DFT results

TiNiCuZn intermetallic [P4mm], (1 1 0) face, film thickness 6.5 Å; GGA-PBEsol; density of states within about 0.2 eV of the Fermi level 0.754 states/eV per atom
HfCd intermetallic, (110)-oriented film, roughly 9 Å in thickness, a {100} face of the cubic parent, outermost cadmium substituted with thallium; r²SCAN; density of states within about 0.2 eV of the Fermi level 0.868 states/eV per atom